DFT results

Crystal & Symmetry & Method & Result \\
\hline
trigonal ZrSrSeO$_6$ & P312 & HSE12s & calculated E$_g$^dir 4.195 eV \\
hexagonal SnCuLa$_3$Se$_7$ & P6$_3$ & GGA-PBEsol & volume 25.4 Å^3/atom \\